First-principles data

Formula, Case, Method, Remark, Result
a 5-layer stack of WS2 in AbA CaC AcA CbC BcB stacking, "sites lettered from the bottom, anions in capitals", DFT-LDA, not checked against measurements, avg. ESP at layer 2 atoms minus avg. ESP at layer 1 atoms (bottom-up numbering) 90.1 mV; avg. ESP at layer 3 atoms minus avg. ESP at layer 2 atoms (bottom-up numbering) 0.0 mV; avg. ESP at layer 4 atoms minus avg. ESP at layer 3 atoms (bottom-up numbering) -78.1 mV; avg. ESP at layer 5 atoms minus avg. ESP at layer 4 atoms (bottom-up numbering) -12.9 mV
3-layer stack of BN in Ab Ca Ab stacking, "bottom-up stacking notation, uppercase anions", rev-vdW-DF2 with spin-orbit coupling, not checked against measurements, avg. ESP at layer 2 atoms minus avg. ESP at layer 1 atoms (bottom-up numbering) -104.2 mV; avg. ESP at layer 3 atoms minus avg. ESP at layer 2 atoms (bottom-up numbering) 104.2 mV
5-layer stack of MoS2 in AbA CaC AcA CaC AcA stacking, "bottom-up stacking notation, uppercase anions", optB86b-vdW, not checked against measurements, avg. ESP at layer 2 atoms minus avg. ESP at layer 1 atoms (bottom-up numbering) 64.1 mV; avg. ESP at layer 3 atoms minus avg. ESP at layer 2 atoms (bottom-up numbering) 0.0 mV; avg. ESP at layer 4 atoms minus avg. ESP at layer 3 atoms (bottom-up numbering) -0.1 mV; avg. ESP at layer 5 atoms minus avg. ESP at layer 4 atoms (bottom-up numbering) -7.6 mV
4-layer WSe2 slab in the AbA CaC AbA BaB configuration, "bottom-up stacking notation, uppercase anions", r²SCAN+rVV10, not checked against measurements, avg. ESP at layer 2 atoms minus avg. ESP at layer 1 atoms (bottom-up numbering) 53.6 mV; number of electrons transferred per unit area from layer 1 to layer 2 above it -1.51 ×10¹² cm⁻²; avg. ESP at layer 3 atoms minus avg. ESP at layer 2 atoms (bottom-up numbering) -47.1 mV; number of electrons transferred per unit area from layer 2 to layer 3 above it 1.46 ×10¹² cm⁻²; avg. ESP at layer 4 atoms minus avg. ESP at layer 3 atoms (bottom-up numbering) -7.9 mV; number of electrons transferred per unit area from layer 3 to layer 4 above it 0.08 ×10¹² cm⁻²
3-layer MoSe2 slab with the stacking sequence AbA BcB CaC, "bottom-up stacking notation, uppercase anions", rev-vdW-DF2 with spin-orbit coupling, not checked against measurements, avg. ESP at layer 2 atoms minus avg. ESP at layer 1 atoms (bottom-up numbering) -43.4 mV; avg. ESP at layer 3 atoms minus avg. ESP at layer 2 atoms (bottom-up numbering) -62.8 mV
5-layer stack of GaS in AbbA BccB CaaC AbbA BccB stacking, "bottom-up stacking notation, uppercase anions", DFT-LDA, not checked against measurements, avg. ESP at layer 2 atoms minus avg. ESP at layer 1 atoms (bottom-up numbering) -17.5 mV; avg. ESP at layer 3 atoms minus avg. ESP at layer 2 atoms (bottom-up numbering) -22.8 mV; avg. ESP at layer 4 atoms minus avg. ESP at layer 3 atoms (bottom-up numbering) -23.3 mV; avg. ESP at layer 5 atoms minus avg. ESP at layer 4 atoms (bottom-up numbering) -28.5 mV
5-layer stack of H-MoTe2 in AbA BcB CaC AbA BcB stacking, "bottom-up stacking notation, uppercase anions", rev-vdW-DF2, not checked against measurements, avg. ESP at layer 2 atoms minus avg. ESP at layer 1 atoms (bottom-up numbering) -47.6 mV; avg. ESP at layer 3 atoms minus avg. ESP at layer 2 atoms (bottom-up numbering) -58.6 mV; avg. ESP at layer 4 atoms minus avg. ESP at layer 3 atoms (bottom-up numbering) -58.7 mV; avg. ESP at layer 5 atoms minus avg. ESP at layer 4 atoms (bottom-up numbering) -65.9 mV
4-layer stack of InSe in AbbA BaaB AbbA BaaB stacking, "bottom-up stacking notation, uppercase anions", rev-vdW-DF2, not checked against measurements, avg. ESP at layer 2 atoms minus avg. ESP at layer 1 atoms (bottom-up numbering) 19.0 mV; avg. ESP at layer 3 atoms minus avg. ESP at layer 2 atoms (bottom-up numbering) 0.0 mV; avg. ESP at layer 4 atoms minus avg. ESP at layer 3 atoms (bottom-up numbering) -19.1 mV
"stack of α-In2Se3 (fourfold side down), α-In2Se3 (fourfold side up) and α-In2Se3 (fourfold side down) (bottom to top) in AbBcA CbAaC BcCaB stacking", "bottom-up stacking notation, uppercase anions", HSE06 on r²SCAN+rVV10 geometries, not checked against measurements, avg. ESP at layer 2 atoms minus avg. ESP at layer 1 atoms (bottom-up numbering) -6.7 mV; avg. ESP at layer 3 atoms minus avg. ESP at layer 2 atoms (bottom-up numbering) -11.6 mV
a 3-layer stack of GaSe in AbbA BccB CaaC stacking, "sites lettered from the bottom, anions in capitals", DFT-LDA, not checked against measurements, avg. ESP at layer 2 atoms minus avg. ESP at layer 1 atoms (bottom-up numbering) -22.0 mV; avg. ESP at layer 3 atoms minus avg. ESP at layer 2 atoms (bottom-up numbering) -40.4 mV